DFT results

Formula & Symmetry & System & Functional & Remark & Result \\
\hline
L10 AuCu & P4/mmm & uniaxial [001] strain of -2.4%, laterally clamped & N12 & doubtful: the k-mesh, or the interpolation on it, may be too coarse & E(ε) − E(0) 6.043 meV atom⁻¹; tension-positive uniaxial stress -4.239 GPa \\
cubic V3Si & - & uniaxial [111] strain of +0.8% & MACE-MPA-0 (machine-learned potential) & - & E(ε) − E(0) 0.480 meV atom⁻¹; tension-positive uniaxial stress 1.512 GPa \\
Cu4ZrS4 & I-42m & +0.8% isotropic strain within the (110) plane & r²SCAN & - & E(ε) − E(0) 1.036 meV atom⁻¹; avg. in-plane stress (+ = tension) 1.117 GPa \\
Au & Fm-3m & +1.5% uniaxial strain along [001] & WC & doubtful: the k-mesh, or the interpolation on it, may be too coarse & E(ε) − E(0) 0.063 meV atom⁻¹; tension-positive uniaxial stress 0.506 GPa \\
TiIrRhPt & Pmmm & +3% uniaxial strain along [100] & PET-OMAD-S (machine-learned potential) & - & E(ε) − E(0) 11.78 meV atom⁻¹; tension-positive uniaxial stress 8.743 GPa \\
YSH & P6_3/mmc & (11-20) biaxial strain, ε∥ = +2%, ε⊥ = 0 & PET-OMat-S (machine-learned potential) & - & E(ε) − E(0) 8.253 meV atom⁻¹; avg. in-plane stress (+ = tension) 3.901 GPa \\
MgZn3S2Se2 & R3m & uniaxial [0001] strain of +1% & BEEF-vdW & - & E(ε) − E(0) 0.590 meV atom⁻¹; tension-positive uniaxial stress 0.928 GPa \\
Cs2PoI6 & I4/m & +1.5% isotropic strain within the (001) plane & GGA-PBEsol & - & E(ε) − E(0) 0.506 meV atom⁻¹; avg. in-plane stress (+ = tension) 0.157 GPa \\
LiRhS2 & P-3m1 & +1.5% [0001]/[1-100] shear strain & r²SCAN & - & E(ε) − E(0) 0.352 meV atom⁻¹; shear stress component 0.477 GPa \\
AgCuHgGeSe4 & I-4 & -0.5% isotropic strain within the (100) plane & GGA-PBEsol & - & E(ε) − E(0) 0.192 meV atom⁻¹; avg. in-plane stress (+ = tension) -0.260 GPa \\
MgMnPt2 & Pmmm & uniaxial [110] strain of +2.25% & r²SCAN & doubtful & E(ε) − E(0) 3.208 meV atom⁻¹ \\
15R-ZnS & R3m & +1.6% isotropic strain within the (0001) plane & r²SCAN & - & E(ε) − E(0) 4.882 meV atom⁻¹; avg. in-plane stress (+ = tension) 2.443 GPa \\
Mg4ZnS3Se2 & R3m & -1% isotropic strain within the (0001) plane & vdW-DF-cx & - & E(ε) − E(0) 1.379 meV atom⁻¹; avg. in-plane stress (+ = tension) -0.988 GPa \\
tetragonal HfO2 & - & uniaxial [001] strain of +4.5% & MACE-MPA-0 (machine-learned potential) & - & E(ε) − E(0) 15.19 meV atom⁻¹; tension-positive uniaxial stress 8.792 GPa \\
beta-cristobalite SiO2 & I-42d & uniaxial [110] strain of -1% & mBEEF & - & E(ε) − E(0) 0.461 meV atom⁻¹; tension-positive uniaxial stress -0.837 GPa \\
Sr2Bi2O7 & Imma & +1% biaxial strain in the (010) plane & GGA-PBEsol & - & E(ε) − E(0) 1.749 meV atom⁻¹; avg. in-plane stress (+ = tension) 1.845 GPa \\